Computed values

1. Pt$_4$B$_3$ (C2/c): r2SCAN magnetic moment 0.00 μB per atom
2. Ca$_3$Au$_3$In(130) surface (Cmcm): r2SCAN surface energy 0.70 J/m²
3. antiperovskite Mn3NiN (Pm-3m), neutral N vacancy, N-rich: r2SCAN formation energy 1.52 eV
4. ScW$_7$S$_{16}$ (P$\bar{6}$m2): HSE06+D3 density 7.42 g/cm³, energy above competing phases 141 meV/atom
5. Ba$_{24}$Sr$_{11}$LuO$_{36}$ (Pmmm): r²SCAN0 magnetic moment 0.00 μB per atom
6. Mg$_2$AsN$_3$ (Cmc2$_1$), Mg$_{\mathrm{i}}$ center: r²SCAN, against HSE06's band edges defect's donor level, below the conduction-band bottom 1.26 eV, defect's acceptor level, above the valence-band top 3.71 eV, defect's deepest level, from the nearer band edge 1.26 eV
7. CuPdSe$_2$ (C2/m): r2SCAN density 6.80 g/cm³, energy above competing phases 101 meV/atom, cohesive energy 3.46 eV/atom, states at Fermi level 0.21 per eV per atom
8. LiNb$_2$S$_4$ (P$\bar{3}$m1): r2SCAN magnetic moment 0.00 μB per atom